[HSE06] ordered AgTa₀.₅Nb₀.₅S₂ (space group P6̄m2): cell volume per atom = 18.9 Å³/atom
[r²SCAN+rVV10] AlSb (space group F-43m): ρ = 4.23 g/cm³, energy above the convex hull of competing phases = -238 meV atom⁻¹, cohesive energy of the solid = 3.51 eV/atom [lab value: density = 4.26 g/cm³ (300 K), cohesive energy = 3.6 eV per atom]
[r2SCAN] La₉ScAl₄S₂₁ (space group R3): rigidity modulus = 29.5 GPa, Young's modulus E = 75.9 GPa
[HSE06] MgZn2S3 (space group Imm2): theoretical smallest direct band-gap energy E_g,dir = 3.74 eV
[HSE06] Li₂Sr₄Ca₇Si₄S₁₄ (space group P3̄m1): theoretical smallest direct band-gap energy E_g,dir = 1.43 eV, bandgap calculated with spin–orbit coupling (SOC) = 1.41 eV
[HSE06] Na₂NiC₄ (space group C2/m): formation energy = 0.32 eV/atom
[r²SCAN+U] Ho₃Ni₂TaO₉ (space group P2₁/c) (remark: 4f levels left out): theoretical E_gap = 3.78 eV
[r2SCAN] CsHf₃Bi₄Sb (space group P6/mmm): total magnetic moment per atom = 0.00 μB/atom